PBEsol gives monoclinic GeSi$_{2}$N$_{4}$ (Pm) (uniaxially strained by -3% along [100]) a maximum distance from Ge to its first-shell neighbors of 1.826 angstrom and an avg. transverse strain ε$_{T}$ of 0.854 %.